{"compound": "MoP", "space_group": "P-6m2", "system": "free-standing 0.65 nm thick (11-20) film, 4 atomic layers, with 5.6 O atoms/nm² adsorbed in an ordered layer on the top face", "method": "RPBE on rescaled r2SCAN geometries", "remark": "not checked against measurements", "adsorption energy per O atom (against ½ O2, negative if bound, without zero-point energy) [eV]": -3.08}